Ca<sub>2</sub>Pt<sub>4</sub>GaSi<sub>3</sub> in P-4m2 by r²SCAN => electronic DOS at the Fermi energy 0.46 per eV per atom
HfFeRhGa in F-43m by r²SCAN => electronic DOS at the Fermi energy 0.099 per eV per atom
lutetium(III) hydride (LuH<sub>3</sub>) in P-3c1 by r²SCAN => electronic DOS at the Fermi energy 0.013 per eV per atom
Sc<sub>4</sub>MgGa<sub>5</sub> in P4/mmm by r²SCAN => electronic DOS at the Fermi energy 0.51 per eV per atom
CaAg2TeS4 in Imma by r²SCAN => electronic DOS at the Fermi energy 0.052 per eV per atom
Ac<sub>2</sub>MnCrO<sub>6</sub> in Cmmm by r2SCAN+U => electronic DOS at the Fermi energy 0.042 per eV per atom
Y<sub>2</sub>Fe<sub>3</sub>Co in R-3m by r²SCAN => electronic DOS at the Fermi energy 0.29 per eV per atom
YbHgSn in P6<sub>3</sub>mc by r²SCAN => electronic DOS at the Fermi energy 0.23 per eV per atom
Y<sub>4</sub>CoBi in P2<sub>1</sub>/c by r²SCAN => electronic DOS at the Fermi energy 0.41 per eV per atom
MgPt3In5 in C2/c by r²SCAN => electronic DOS at the Fermi energy 0.42 per eV per atom
La<sub>5</sub>PdIn<sub>2</sub> in Pbam by r²SCAN => electronic DOS at the Fermi energy 0.94 per eV per atom
V<sub>4</sub>GaSn in P4/mmm by r²SCAN => electronic DOS at the Fermi energy 0.81 per eV per atom